DFT results

| Formula | Symmetry | System | Method | Remark | Segregation energy at a site with 8 aluminum and 4 scandium neighbours, 0.0 Å from the fault centre [eV] | Segregation energy at a site with 8 aluminum and 4 scandium neighbours, 2.3 Å from the fault centre [eV] |
|---|---|---|---|---|---|---|
| Al-Sc compound Al3Sc | Pm-3m, no. 221 | Sc solute atom at an Al lattice site, coherent TB on (111),, mirror-type twin boundary, with respect to the same species on its bulk site | RPBE on rescaled r2SCAN geometries (VASP) | not checked against measurements | 0.047 | -0.059 |